Calculated properties

[r²SCAN+rVV10] bare GaN(11-20), neutral Sb atom on N's site, cell cross-section 1.14 nm² parallel to the surface (remark: this method missed its lab check): segregation energy from the fifth atomic layer to the top atomic layer (negative if favourable) = -6.03 eV, segregation energy from layer 5 to layer 4, negative if favorable = -0.14 eV
[r²SCAN+rVV10] clean (111)A surface of GaAs with 2×2 reconstruction, neutral Ge atom on Ga's site, cell cross-section 1.66 nm² parallel to the surface (remark: this method missed its lab check): segregation energy from the fifth atomic layer to the top atomic layer (negative if favourable) = -0.35 eV, fifth-to-third atomic layer segregation energy ΔE_seg (negative when energetically favored) = -0.22 eV